DFT results

[HSE06] LiBa2O3 (Immm): ΔE_f = -1.9 eV per atom
[PBEsol] LaTi2Ga2 (I4/mmm): ΔE_f = -0.4 eV per atom
[mBEEF] Mn2SiMoC4 (P3m1): ΔE_f = 0.3 eV per atom
[HSE06] AlCuPtAg (Pmmm): ΔE_f = -0.4 eV per atom
[LDA] AgVO3 (R-3): ΔE_f = -1.9 eV per atom
[PBEsol] Al5Sn (Cmmm): ΔE_f = 0.1 eV per atom
[SevenNet-0 (machine-learned potential)] Pd2PtAu (P4/mmm): ΔE_f = 0.0 eV per atom
[PBEsol] CaMg2Te3 (Immm): ΔE_f = -1.1 eV per atom